compound & space group & system & theory & remark & result \\
\hline
ordered Zn₀.₅Hg₀.₅Br₂ & - & two-dimensional (2D) nanosheet, biaxial strain ε∥ = +1.2% & PBEsol & - & calculated smallest direct gap 2.170 eV \\
PbSi₅N₈ & No. 216 & - & GLLB-SC & doubtful & hole mass (harmonic mean over directions) 1.038 m_e \\
Mo₃C & No. 63 & under 6 GPa & r²SCAN+rVV10 & - & volume 12.5 Å³/atom \\
GeSiO4 & Cmmm & -0.8% uniaxial strain along [100] & revPBE+D3(BJ) & - & volume 8.6 Å³/atom \\
YScGaN₃ & No. 156 & - & SevenNet-l3i5 (machine-learned potential) & - & formation energy -1.18 eV/atom \\
B2 CoHf & - & - & PBEsol & not the ground state & spin polarisation near the Fermi level -10.58 % \\
VCo₂Ge & No. 225 & under 8 GPa & WC & - & net magnetic moment 0.69 μB/atom \\
rubidium fluoroborate (RbBF₄) & No. 63 & - & PBEsol & - & density 2.627 g/cm³; mean distance to the nearest neighbour 1.645 Å; lattice constant a 7.756 Å; lattice constant b 7.069 Å; lattice constant c 7.944 Å; mean distance from the Rb site to its 8 nearest neighbours 2.894 Å \\